Al$_9$Mg$_5$YC$_{10}$ [P1] by the Wannier-Mott model (on r²SCAN's masses and permittivity) (remark: by the Wannier-Mott model) => calculated binding energy of the exciton that the optical gap counts 0.06 eV
Hf$_2$MgN$_3$(150) slab [Immm] by r²SCAN => work function 2.20 eV
Ni5Ir [C2/m] by r²SCAN => magnetic moment 0.81 μB/atom
tetragonal TiPbO$_3$ [P4mm] by HSE => calculated least direct gap 3.96 eV, density 7.41 g/cm³, energy above competing phases -15 meV/atom [expt.: density = 7.95 g/cm³ (tetragonal, single crystal, 293 K)]
Ag$_5$YBa$_2$S$_6$ [C2/m] by HSE => calculated least direct gap 2.45 eV
MgGa2SnO6 [R3] by HSE => volume 10.3 Å³/atom
Hf2O [P-31m], (0001) surface by GGA-PBEsol => work function 4.03 eV
24R-SiC [R3m] by r²SCAN with the gap of HSE06, with independent particles => film's extinction coefficient k at 532 nm 0.00, film's refractive index n at 532 nm 2.58
ordered In$_{0.4}$Al$_{0.6}$As [Cmc2$_1$] by r²SCANh => calculated least direct gap 2.08 eV, calculated band gap with spin-orbit coupling 1.98 eV, density 4.60 g/cm³, energy above competing phases 8 meV/atom
MoVO$_5$F [P$\bar{1}$] by Meep, on r²SCAN+U with the gap of HSE06 => wire-grid extinction ratio at 248 nm 45.3 dB, wire-grid transmittance at 248 nm 42 %
TaCaN$_2$ [R$\bar{3}$m] by r²SCAN => bulk modulus 215 GPa
AgTe$_4$ [R$\bar{3}$m] by r²SCAN => root-mean-square Fermi velocity 9.60 10⁵ m/s, plasma frequency along a 6.07 eV, plasma frequency along b 6.07 eV, plasma frequency along c 7.14 eV